Simulation summary

the study of adsorption in HSE06 (starting from r2SCAN's structures) gives a wurtz-kesterite Ag₂ZnSiS₄(010) slab an adsorption energy E_ads of CO calculated with the HSE06 hybrid functional of -0.20 eV.
Slack's formula on r2SCAN+U's elastic constants predicts that Li3Mg5Ti14Si2O32 (P1) has a lattice thermal conductivity at room temperature from the Slack model of 3.1 W/m·K.
r²SCAN predicts that a neutral vacant carbon site in ZrNb₂C₂ (No. 166) (C-rich) has a defect formation enthalpy ΔH_f of 1.7 eV.
the study of doping limits (r2SCAN, against HSE06's band edges) predicts that Sr₅Cu₆O₈ (No. 229) has an n-type Fermi-level pinning position below the conduction band edge of 1.58 eV.
r²SCAN predicts that a SiSe₂(210) slab (No. 72) has a surface energy γ of 0.0 J/m².
r2SCAN+U gives CuScTi₁₀O₂₂ (No. 12) a formation energy of -3.2 eV/atom.
r²SCAN gives ZnP₂ (No. 14) a net magnetic moment μ of 0.0 μB/atom.
r²SCAN gives CdZn₂Be₂S₅ (No. 5) a formation energy of -1.0 eV/atom.
r²SCAN predicts that KZr₃₀Ge₆Si₂N₁₀Te₄ (No. 10) has a calculated density of 6.47 g/cm^3, an energy relative to the most stable decomposition products of 16 meV atom⁻¹, a cohesive energy E_c of 6.22 eV/atom and a D(E_F) of 0.38 per eV per atom.
HSE06 gives MoTeS (No. 58) a calculated VBM–CBM gap of 1.1 eV.
Measurements on Y2Ti2O7 (Fd-3m) find a density of 5030 kg/m³. r2SCAN+U predicts that pyrochlore Y₂Ti₂O₇ (No. 227) has a calculated density of 4.97 g/cm^3 and an energy relative to the most stable decomposition products of -20 meV atom⁻¹.
HSE06 gives Cs₂PbW₃O₁₂ (No. 165) a calculated lowest direct bandgap of 3.60 eV.
Experimentally, Hf3N4 (cubic (c-Hf3N4), I-43d) has a density of 13.06 g/cm³. r2SCAN+rVV10 predicts that Hf₃N₄ (No. 12) has a calculated density of 10.77 g/cm^3, an energy relative to the most stable decomposition products of 12 meV atom⁻¹ and a cohesive energy E_c of 7.54 eV/atom.
r2SCAN+rVV10 predicts that TiTeO5 (P21/c) has a bulk elastic modulus of 141 GPa.
r²SCAN gives Re₅B₆ (No. 65) an average volume per atom of 10 Å3/atom.
the study of a defect (r2SCAN, against HSE06's band edges) predicts that substitutional aluminum on the titanium site in Ti₃O₃N₂ (No. 38) has a ΔH_f of the defect at E_F = E_VBM + E_g/2 in its most favorable growth limit of 1.68 eV.